Calculated properties

- yttrium dititanate (Y$_{2}$Ti$_{2}$O$_{7}$) in C2/m, (110) face, outermost layer O, subsurface O and Y, from the bulk band edges: HSE06 VBM depth below vacuum 7.90 eV
- chromium silicon telluride (CrSiTe$_{3}$) in R$\bar{3}$: r2SCAN+rVV10 E$_{exfol}$ 17.5 meV Å⁻², per-atom exfoliation energy 70 meV per atom, monolayer E$_{vac}$ − E$_{VBM}$ 5.22 eV
- aluminum tantalate (AlTaO$_{4}$) in C2/m, aluminum-site magnesium ($\mathrm{Mg_{Al}}$): DD-RSH-CAM (0/+1) defect level above the top of the valence band 1.50 eV, (0/+1) defect level below the bottom of the conduction band 5.97 eV, (-1/0) defect level above the top of the valence band 2.05 eV, (-1/0) defect level below the bottom of the conduction band 5.42 eV
- zirconia (ZrO$_{2}$) in P2$_{1}$/c, molybdenum diffusing interstitially, monoclinic, 2+ charge state, unpaired electrons: 2: r2SCAN (remark: In HSE06 the form with 0 unpaired electrons is 0.13 eV lower, and its own barrier is 3.35 eV) migration barrier E$_{m}$ in the [1 0 1] direction 2.56 eV, three-dimensional diffusion barrier (upper limit) 2.75 eV
- bixbyite In2O3 in Ia-3, C on O's site next to Mo on In's site: HSE06 (remark: a level of C_O–Mo_In may be missing; shallow levels aren't counted) minimum stable charge 1 e
- CaAl$_{2}$SiO$_{6}$ in Cc, aluminum-site magnesium ($\mathrm{Mg_{Al}}$), on the 4a site, fractional coordinates 0.01, 0.41, 0.52: r2SCAN with HSE06 band edges ZPL position for electron capture by a center of charge 0 5.39 eV, Franck–Condon relaxation energy on electron trapping by the 0 charge state 1.04 eV, average phonon energy for electron capture in charge state 0 68 meV, lower limit of the Huang-Rhys parameter for electron capture at q = 0 15.2, classical NMP barrier (e⁻ capture, initial charge state 0) 4.54 eV, PL band maximum ħω_max for radiative capture of a CBM electron in charge state 0 4.35 eV
- hexagonal gallium(III) sulfide, gallium-site tin ($\mathrm{Sn_{Ga}}$), Wyckoff 6a (0.01, 0.33, 0), at the chemical potential limit that most favors the defect: r2SCAN with HSE06 band edges (remark: further charges may be stable) E$_{form}$ at the VBM (q = +1) -0.39 eV, E$_{form}$ at the VBM (q = 0) 1.38 eV, E$_{form}$ at the VBM (q = -1) 3.13 eV
- NH4BPO4F in P213, (110) surface, ending in 2 H (out of 3 H) over half a plane of N2O2, H, H (out of 3 H) and H: r2SCAN offset of occupied surface levels above the VB edge 0.58 eV, direction-averaged surface stress (tensile positive) -0.1 N/m
- bixbyite scandium oxide, complex formed by scandium-site aluminum and oxygen-site nitrogen ($\mathrm{Al_{Sc}}$–$\mathrm{N_{O}}$): HSE06 (remark: the host may rearrange around Al_Sc–N_O(+3)) net spin moment at charge +3 2 μ_B
- β′-NbRu, (001) face, outermost layer a half layer of Ru, subsurface Nb: r2SCAN E$_{surf}$ 2.42 J/m²
- Ge$_{7}$Si$_{9}$ in Pm, (100) face, outermost layer Ge$_{2}$Si$_{2}$, subsurface Ge$_{2}$Si$_{2}$, Ge$_{2}$Si$_{2}$ and GeSi$_{3}$, from the bulk band edges: HSE06 CBM depth below vacuum 4.04 eV
- BaSrGa in I4mm: r2SCAN+rVV10 magnetic moment per atom 0.08 μB per atom